Simulation summary

| Crystal | Symmetry | Case | Method | Remark | Result |
|---|---|---|---|---|---|
| In₄AuPdLa₁₂ | P-62m | biaxially strained by -0.75% in the (0001) plane | PET-OMat-S (machine-learned potential) | - | energy relative to the unstrained cell 0.176 meV/atom; mean in-plane stress, positive in tension -0.132 GPa |
| ordered Si₀.₅Ge₀.₂₅Sn₀.₂₅ | Pmm2 | biaxially strained by +1.5% in the (001) plane | DFT-PBEsol | - | energy relative to the unstrained cell 3.825 meV/atom; mean in-plane stress, positive in tension 1.732 GPa |
| ordered GaAs₀.₄Sb₀.₆ | R3m | biaxially strained by -0.75% in the (0001) plane | CHGNet 0.3.0 (machine-learned potential) | - | energy relative to the unstrained cell 0.485 meV/atom; mean in-plane stress, positive in tension -0.307 GPa |
| PtBa₂O₂F₂ | I4/mmm | biaxially strained by -3.6% in the (110) plane | DFT-r2SCAN | doubtful | energy relative to the unstrained cell 22.93 meV/atom |
| In₃BP₄ | Imm2 | biaxially strained by +1.2% in the (001) plane | PET-MAD-S 1.6 (machine-learned potential) | - | energy relative to the unstrained cell 1.107 meV/atom; mean in-plane stress, positive in tension 0.612 GPa |
| AgPdK₅O₂ | P4/mmm | -1% uniaxial deformation along [001] | MACE-MPA-0 (machine-learned potential) | - | energy relative to the unstrained cell 0.443 meV/atom; uniaxial stress, positive in tension -0.488 GPa |
| dimagnesium titanate | Imma | biaxially strained by -0.8% in the (010) plane | rigid-ion Morse (force field) | - | energy relative to the unstrained cell 1.208 meV/atom; mean in-plane stress, positive in tension -2.230 GPa |
| Co₂Nb | P6₃/mmc | -1.5% uniaxial deformation along [0001] | DFT-HSE06 | doubtful | energy relative to the unstrained cell 2.116 meV/atom; uniaxial stress, positive in tension -3.085 GPa |
| BiK₃As₆Se₁₂ | P-3 | +2% uniaxial deformation along [1-100] | PET-OMAD-S+D3(BJ) (machine-learned potential) | - | energy relative to the unstrained cell 1.290 meV/atom; uniaxial stress, positive in tension 0.826 GPa |
| CoNi₃ | P6₃/mmc | biaxially strained by +1.2% in the (0001) plane | EAM (force field) | - | energy relative to the unstrained cell 3.662 meV/atom; mean in-plane stress, positive in tension 4.237 GPa |
| PdNiK₄S₄ | C2/m | biaxially strained by -1.2% in the (001) plane | MACE-MPA-0+D3(BJ) (machine-learned potential) | - | energy relative to the unstrained cell 1.156 meV/atom; mean in-plane stress, positive in tension -0.689 GPa |
| Mg₂Pb₃Se₅ | R-3m | biaxially strained by +1% in the (11-20) plane | MACE-MPA-0 (machine-learned potential) | - | energy relative to the unstrained cell 1.320 meV/atom; mean in-plane stress, positive in tension 0.793 GPa |